Task: estimate the r²SCAN result for Na-substituted CdTe (F-43m, 1.56% Na occupancy on the Cd site, 2.3×10²⁰ cm⁻³) (ordered neutral dopants, r2SCAN+rVV10 lattice parameters of the pristine host, spin-orbit coupling neglected) (remark: the same calculation in HSE06 missed its lab check).
Answer: theoretical host band gap change from the same number of free holes alone (jellium countercharge, no dopant atoms) 0.007 eV, optical gap widening in a charged cell of the undoped host with as many holes and a uniform negative background 0.168 eV, optical mass m$_{opt}$ with the acceptors replaced by host atoms and jellium at the same hole count 0.601 m₀ and unscreened Drude plasma frequency of the pure host with equivalent jellium-compensated hole doping 0.720 eV

Q: What does LAK on r2SCAN geometries give for AlAs (F-43m) with Te on 3.12% of the As sites (6.8×10²⁰ cm⁻³) (periodic array of neutral dopants, at the undoped r2SCAN lattice, no spin-orbit coupling) (remark: the same calculation in HSE06 missed its lab check)?
A: The theoretical change in E$_{g}$ on adding as many electrons to the undoped host in jellium is -0.002 eV, the optical effective mass m*$_{opt}$ of the dopant-free host with as many extra electrons and a uniform neutralizing background is 0.433 m₀ and the unscreened plasma energy ħω_p of the undoped host at the same electron density in jellium is 1.48 eV.

Task: estimate the HSE06 on r2SCAN geometries result for α-Ga$_{2}$O$_{3}$:F (R-3c) with F_O on 2.08% of O sites, 1.3×10²¹ cm⁻³ (neutral dopants on a regular lattice, r2SCAN cell of the dopant-free crystal, SOC off) (remark: this method missed its lab check).
Answer: theoretical change in E$_{g}$ on adding as many electrons to the undoped host in jellium -0.138 eV, optical effective mass m*$_{opt}$ of the dopant-free host with as many extra electrons and a uniform neutralizing background 0.411 m₀ and unscreened plasma energy ħω_p of the undoped host at the same electron density in jellium 2.08 eV

Task: estimate the HSE06 on r2SCAN geometries result for wurtzite CdS (P63mc) with Cl on 6.25% of the S sites (1.2×10²¹ cm⁻³) (periodic array of neutral dopants, at the undoped r2SCAN+rVV10 lattice, no spin-orbit coupling) (remark: this method missed its lab check).
Answer: theoretical change in E$_{g}$ on adding as many electrons to the undoped host in jellium -0.145 eV, increase in the absorption threshold energy on adding the same number of electrons to the undoped host in jellium 1.536 eV, optical effective mass m*$_{opt}$ of the dopant-free host with as many extra electrons and a uniform neutralizing background 0.469 m₀ and unscreened plasma energy ħω_p of the undoped host at the same electron density in jellium 1.92 eV

Q: What does TASK on r2SCAN geometries give for AlAs (F-43m) with Se on 3.12% of the As sites (6.8×10²⁰ cm⁻³) (periodic array of neutral dopants, at the undoped r2SCAN lattice, no spin-orbit coupling) (remark: the same calculation in HSE06 missed its lab check)?
A: The theoretical change in E$_{g}$ on adding as many electrons to the undoped host in jellium is -0.054 eV, the optical effective mass m*$_{opt}$ of the dopant-free host with as many extra electrons and a uniform neutralizing background is 0.383 m₀ and the unscreened plasma energy ħω_p of the undoped host at the same electron density in jellium is 1.57 eV.

Q: What does LAK on r2SCAN geometries give for Zn$_{2}$SnO$_{4}$ (P$_{4122}$) with Mo replacing 12.5% of the Zn atoms, i.e. 3.1×10²¹ Mo atoms per cm³ (periodically repeated neutral dopants, site with 6 O neighbors, r2SCAN lattice constants of the pristine host, no SOC) (remark: the same calculation in HSE06 missed its lab check)?
A: The theoretical change in E$_{g}$ on adding as many electrons to the undoped host in jellium is -0.020 eV, the increase in the absorption threshold energy on adding the same number of electrons to the undoped host in jellium is 1.897 eV, the optical effective mass m*$_{opt}$ of the dopant-free host with as many extra electrons and a uniform neutralizing background is 0.571 m₀ and the unscreened plasma energy ħω_p of the undoped host at the same electron density in jellium is 2.73 eV.

Task: estimate the TASK on r2SCAN geometries result for Ga-doped wurtzite CdS (P6₃mc) with 6.25% of the Cd sites replaced by Ga (1.2×10²¹ cm⁻³) (ordered neutral dopants, r2SCAN+rVV10 lattice parameters of the pristine host, spin-orbit coupling neglected) (remark: the same calculation in HSE06 missed its lab check).
Answer: theoretical change in E$_{g}$ on adding as many electrons to the undoped host in jellium -0.111 eV, increase in the absorption threshold energy on adding the same number of electrons to the undoped host in jellium 1.225 eV, optical effective mass m*$_{opt}$ of the dopant-free host with as many extra electrons and a uniform neutralizing background 0.521 m₀ and unscreened plasma energy ħω_p of the undoped host at the same electron density in jellium 1.82 eV

Task: estimate the r²SCAN result for BP (F-43m) with Ge on 1.56% of the B sites (6.7×10²⁰ cm⁻³) (periodic array of neutral dopants, at the undoped r2SCAN lattice, no spin-orbit coupling) (remark: the same calculation in HSE06 missed its lab check).
Answer: theoretical change in E$_{g}$ on adding as many electrons to the undoped host in jellium -0.005 eV, optical effective mass m*$_{opt}$ of the dopant-free host with as many extra electrons and a uniform neutralizing background 0.376 m₀ and unscreened plasma energy ħω_p of the undoped host at the same electron density in jellium 1.57 eV